At the r2SCAN level, orthorhombic TiCoSi(210) (Pnma) (remark: on (210), with the saddle 0.43 eV below the gas) shows a barrier to splitting gaseous NH3 in r2SCAN of 0.00 eV.
According to r2SCAN, tetragonal Th4SbTe3(104) (P4/mmm) (remark: on (104), with the saddle 0.39 eV below the gas) has a barrier to splitting gaseous NH3 in r2SCAN of 0.00 eV.
According to r2SCAN, the (101) surface of ZrMnSi (Pnma) (remark: on (101), with the saddle 0.42 eV below the gas) has a barrier to splitting gaseous NH3 in r2SCAN of 0.00 eV.
According to r2SCAN, tetragonal LaCu2Ge2(103) (I4/mmm) (remark: on (103), N next to La, H to Ge and La) has a barrier to splitting gaseous NH3 in r2SCAN of 0.53 eV, a barrier to splitting adsorbed NH3 in r2SCAN of 1.36 eV and a transition-state energy for splitting NH3 in r2SCAN of 0.528 eV.
According to r2SCAN, monoclinic Sc2Ta2C3(31-1) (C2/m) (remark: on (31−1), with the saddle 0.26 eV below the gas) has a barrier to splitting gaseous NH3 in r2SCAN of 0.00 eV.
At the r2SCAN level, the (111) surface of MnFeAl12 (Amm2) (remark: on the first side of (111), with the saddle 0.11 eV below the gas) shows a barrier to splitting gaseous NH3 in r2SCAN of 0.00 eV.
At the r2SCAN level, the (031) surface plane of orthorhombic scandium monoxide (ScO) (Pmmn) (remark: on (031), with the saddle 0.53 eV below the gas) shows a barrier to splitting gaseous NH3 in r2SCAN of 0.00 eV.
According to r2SCAN, hexagonal InZr3N2(10-10) (P6_3/mmc) (remark: on (10−10), with the saddle 0.12 eV below the gas) has a barrier to splitting gaseous NH3 in r2SCAN of 0.00 eV.
According to r2SCAN, cubic NbCoSn(110) (F-43m) (remark: on (110), with the saddle 0.92 eV below the gas) has a barrier to splitting gaseous NH3 in r2SCAN of 0.00 eV.
According to r2SCAN, orthorhombic Hf2Cu2Ga3(010) (Cmmm) (remark: on (010), with the saddle 0.39 eV below the gas) has a barrier to splitting gaseous NH3 in r2SCAN of 0.00 eV.
At the r2SCAN level, orthorhombic Sr2Ag2Al(100) (Immm) (remark: on (100), N next to Sr, H to Ag and Sr) shows a barrier to splitting gaseous NH3 in r2SCAN of 0.31 eV, a barrier to splitting adsorbed NH3 in r2SCAN of 1.02 eV and a transition-state energy for splitting NH3 in r2SCAN of 0.31 eV.
At the r2SCAN level, hexagonal Sc4SbS3(10-11) (P6_3/mmc) (remark: on the first side of (10−11), with the saddle 0.76 eV below the gas) shows a barrier to splitting gaseous NH3 in r2SCAN of 0.00 eV.
At the r2SCAN level, orthorhombic Ca4Zn3Al(001) (Pmm2) (remark: on the second side of (001), N next to Ca, H to Ca and Zn) shows a barrier to splitting gaseous NH3 in r2SCAN of 0.08 eV, a barrier to splitting adsorbed NH3 in r2SCAN of 0.83 eV, a transition-state energy for splitting NH3 in r2SCAN of 0.083 eV and an energy of NH3's fragments side by side in r2SCAN of -1.63 eV.
According to r2SCAN, cubic Sc3MgO(100) (Pm-3m) (remark: on the Sc2O side of (100), with the saddle 0.32 eV below the gas) has a barrier to splitting gaseous NH3 in r2SCAN of 0.00 eV.
According to r2SCAN, hcp titanium(0001) (remark: on (0001), with the saddle 0.60 eV below the gas) has a barrier to splitting gaseous NH3 in r2SCAN of 0.00 eV.
According to r2SCAN, the (001) surface of Dy4Ni3Ge (Pmm2) (remark: on the first side of (001), with the saddle 0.19 eV below the gas) has a barrier to splitting gaseous NH3 in r2SCAN of 0.00 eV.
According to r2SCAN, orthorhombic HoNbB4(211) (Pbam) (remark: on (211), with the saddle 0.56 eV below the gas) has a barrier to splitting gaseous NH3 in r2SCAN of 0.00 eV.
At the r2SCAN level, orthorhombic ErMnGe(101) (Pnma) (remark: on (101), with the saddle 0.45 eV below the gas) shows a barrier to splitting gaseous NH3 in r2SCAN of 0.00 eV.
At the r2SCAN level, tetragonal ScCoC2(111) (P4/nmm) (remark: on (111), with the saddle 0.17 eV below the gas) shows a barrier to splitting gaseous NH3 in r2SCAN of 0.00 eV.
At the r2SCAN level, the (10-1) surface of Ba4Ag3In (Pm) (remark: on the second side of (10−1), N next to Ba, H to Ag and Ba) shows a barrier to splitting gaseous NH3 in r2SCAN of 0.17 eV, a barrier to splitting adsorbed NH3 in r2SCAN of 0.82 eV, a transition-state energy for splitting NH3 in r2SCAN of 0.166 eV and an energy of NH3's fragments side by side in r2SCAN of -1.48 eV.
At the r2SCAN level, hexagonal CrNb3S6(0001) (P6_322) (remark: on (0001), with the saddle 0.11 eV below the gas) shows a barrier to splitting gaseous NH3 in r2SCAN of 0.00 eV.
According to r2SCAN, cubic HfCo3(111) (Pm-3m) (remark: on (111), with the saddle 0.45 eV below the gas) has a barrier to splitting gaseous NH3 in r2SCAN of 0.00 eV.
At the r2SCAN level, the (11-20) surface of AgCuGa2O4 (P-6m2) (remark: on (11−20), with the saddle 0.70 eV below the gas) shows a barrier to splitting gaseous NH3 in r2SCAN of 0.00 eV.
According to r2SCAN, the (001) surface of TiCu2 (Cmcm) (remark: on (001), with the saddle 0.31 eV below the gas) has a barrier to splitting gaseous NH3 in r2SCAN of 0.00 eV.
According to r2SCAN, the (110) surface of ZnNi2O4 (I41/a) (remark: on (110), with the saddle 0.15 eV below the gas) has a barrier to splitting gaseous NH3 in r2SCAN of 0.00 eV.
At the r2SCAN level, orthorhombic Ba7In3O2(010) (Cmmm) (remark: on the Ba2O side of (010), with the saddle 0.17 eV below the gas) shows a barrier to splitting gaseous NH3 in r2SCAN of 0.00 eV.
According to r2SCAN, orthorhombic NbFeAl(100) (Amm2) (remark: on the Nb side of (100), with the saddle 0.09 eV below the gas) has a barrier to splitting gaseous NH3 in r2SCAN of 0.00 eV.
According to r2SCAN, the (112) surface of Li2LaGe2 (I4/mmm) (remark: on (112), with the saddle 0.19 eV below the gas) has a barrier to splitting gaseous NH3 in r2SCAN of 0.00 eV.
According to r2SCAN, the (110) surface of Ho5ZnIn4 (P4/mmm) (remark: on (110), with the saddle 0.09 eV below the gas) has a barrier to splitting gaseous NH3 in r2SCAN of 0.00 eV.
According to r2SCAN, tetragonal LaSnO(001) (P4/nmm) (remark: on the La side of (001), next to La) has a barrier to splitting gaseous NH3 in r2SCAN of 0.15 eV, a barrier to splitting adsorbed NH3 in r2SCAN of 0.92 eV, a transition-state energy for splitting NH3 in r2SCAN of 0.146 eV and an energy of NH3's fragments side by side in r2SCAN of -2.02 eV.
At the r2SCAN level, tetragonal Gd2Hg(110) (I4/mmm) (remark: on (110), with the saddle 0.19 eV below the gas) shows a barrier to splitting gaseous NH3 in r2SCAN of 0.00 eV.
According to r2SCAN, tetragonal Zr4CoBi2(110) (I4/mcm) (remark: on (110), with the saddle 0.51 eV below the gas) has a barrier to splitting gaseous NH3 in r2SCAN of 0.00 eV.